Calculated properties

According to Stillinger-Weber (force field), CdHg6SeTeS5 in Cm has a G_H of 22.92 GPa, an aggregate Young's modulus Y (VRH) of 61.10 GPa, a highest Γ-point phonon frequency of the simulation cell of 348.1 cm-1, an alloy formation enthalpy from the Imm2 parent compounds CdHg₆SeTe₆ and CdHg₆SeS₆ of 6.293 meV atom⁻¹, a ν_VRH of 0.333 and a longitudinal wave speed c_L in a polycrystal of 3.487 km/s.
At the BEEF-vdW level, monoclinic Ni₃Cu₇ in C2/m shows a near-Fermi-level density of states (DOS, window half-width ≈ 0.2 eV) of 0.563 states/eV per atom.
According to DSH, Bi substituting for W in WMo3Se7Te in P3m1 (1 in 4) has a largest local spin magnetic moment μ_spin of 0.271 Bohr magnetons.
At the PBEsol+DMFT level, Hf2VPt in P4/mmm shows a long-time d-shell moment in the paramagnet (maximum over sites) of 1.010 Bohr magnetons, a largest instantaneous d-shell magnetic moment of 2.106 Bohr magnetons and a quasiparticle mass enhancement factor m*/m_b of 1.722.
According to r2SCAN, a neutral O-site vacancy (site 1 of 2) in monoclinic WPO₄F in C2/c (28 atoms per supercell, pure elements as reference) has a defect formation energy of 3.39 eV.
At the rVV10 level, a neutral Te vacancy (site 1 of 4) in HfZr2VTe8 in P2/m (24-atom cell, from the pure elements) shows a defect formation energy of 1.76 eV.
According to HSE06, the (100) surface of Zn2CdTe3 in Cmc21 (13.1 Å film) has a surface energy per unit area of 0.22 J/m².
According to HSE06, the (110) surface of Sc4PdIn3 in P4/mmm (9.3 Å film) has a near-Fermi-level density of states (DOS, window half-width ≈ 0.2 eV) of 0.503 states/eV per atom.
According to PBEsol, a neutral Ga vacancy in MgZrGa2 in P4/mmm (32-atom cell, from the pure elements) has a defect formation energy of 1.64 eV.
According to HSE06, Pt on the Al site (site 1 of 2) in D022 VAl₃ (site fraction 1/27) has a substitution energy E_sub of 0.23 eV.
According to PBEsol, the neutral Ba self-interstitial in tetragonal Ba₂MgZn₃Ga₄ in P-4m2 (30 atoms per supercell, pure elements as reference) has a defect formation energy of 2.84 eV.
At the r2SCAN level, a neutral Zn-site vacancy (next to 2 Pd and 8 Zn) in triclinic ZrPdZn₁₁ in P-1 (26 atoms per supercell, pure elements as reference) shows a defect formation energy of 1.02 eV.
According to r2SCAN, Cl on the S site (site 1 of 2) in monoclinic Pb₇S₃Se₄ in C2/m (site fraction 1/9) has a lattice parameter a of 7.514 Å, a b lattice parameter of 4.308 Å, a lattice constant c of 24.77 Å, a ⟨d_NN⟩ (dopant site, 6-fold coordination) of 3.168 Å and an atomic volume change ΔΩ/Ω_0 of 0.846 %.
According to HSE03, rhombohedral LiYbS₂ in R-3m has a near-Fermi-level density of states (DOS, window half-width ≈ 0.4 eV) of 0.671 states/eV per atom.
According to HISS, Cd substituting for Al (12-fold site) in YRhAl5 in P4/mmm (10% Cd) has a near-Fermi-level density of states (DOS, window half-width ≈ 0.4 eV) of 0.215 states/eV per atom.
At the r2SCAN level, tetragonal Co₂CuAl₃ in P4/mmm shows an average volume per atom of 11.8 Å³/atom.
At the HSE06 level, neutral S on the Te site in monoclinic Ge₂TeS₂ in Cc (supercell size: 30 atoms) shows a calculated maximum bandgap in the neighbourhood of the Fermi energy of 2.284 eV and a calculated gap between the highest occupied and lowest unoccupied levels of 2.284 eV.
At the r2SCAN level, a neutral Ca-site vacancy in tetragonal CaScGa in P4/nmm (24 atoms per supercell, pure elements as reference) shows a defect formation energy of 2.68 eV.
At the r²SCAN+SOC level, neutral Se on the Ag site in rhombohedral AgSn₂TeSe₃ in R-3m (supercell size: 28 atoms) shows a near-Fermi-level density of states (DOS, window half-width ≈ 0.4 eV) of 0.340 states/eV per atom.
According to rev-vdW-DF2, an atomically thin sheet of monoclinic HfSSe in P2₁/m (number of layers: 2) has a VBM depth below vacuum of 5.89 eV.
According to HISS, orthorhombic Sc₂IrInO₈ in Cmmm has a near-Fermi-level density of states (DOS, window half-width ≈ 0.4 eV) of 0.020 states/eV per atom.
At the r²SCAN+SOC level, Mo substituting for Hf (14-fold site) in Hf6CoP2 in P31m (1 in 18) shows a near-Fermi-level density of states (DOS, window half-width ≈ 0.4 eV) of 0.627 states/eV per atom.
According to PBEsol, a neutral As-on-S antisite (site 1 of 2) in Sc8As4S3 in C2/m (30-atom cell) has a near-Fermi-level density of states (DOS, window half-width ≈ 0.4 eV) of 0.385 states/eV per atom.
According to HSE06, the (11-20) surface of Ti2InS in R3m (10.0 Å film) (remark: doubtful: it includes the strain energy of another functional's geometry) has a surface energy per unit area of 1.24 J/m².
According to HSE06+BSE, orthorhombic La₃Si₂CO₉F₃ in Amm2 has a refractive index at 589 nm including excitonic effects of 1.835.
At the PBEsol level, Te on the Se site (next to 1 Ca and 5 La) in tetragonal CaLa₄Se₅ in I4/m (site fraction 1/15) shows a near-Fermi-level density of states (DOS, window half-width ≈ 0.4 eV) of 0.518 states/eV per atom.
At the PBEsol level, Y on the Sc site in cubic ScPdNi₄ in F-43m (site fraction 1/4) shows a substitution energy E_sub of 0.35 eV.
According to HISS, Li4Ca3Si2N6 in C2/m has a calculated maximum bandgap in the neighbourhood of the Fermi energy of 4.180 eV and a calculated gap between the highest occupied and lowest unoccupied levels of 4.180 eV.
At the PET-OMat-S (machine-learned potential) level, cubic Ca₄CdAg₃ in Im-3m shows an average volume per atom of 26.6 Å³/atom.
According to r2SCAN, the (001) surface of Sc5BiSe4 in Immm (9.7 Å film) has a surface energy per unit area of 0.91 J/m².
At the r2SCAN level, the (010) surface of orthorhombic Sr₃Al₂Ge₂ in Immm (thickness t = 4.8 Å) shows an average nearest-neighbor distance ⟨d_NN⟩ of 2.772 Å, a vertical distance between the film's topmost and bottommost nuclei of 4.248 Å and a shortest nearest-neighbor distance of 2.517 Å.
According to r2SCAN, Ge5Si in P31m has a lattice parameter a of 6.867 Å and a lattice constant c of 6.543 Å.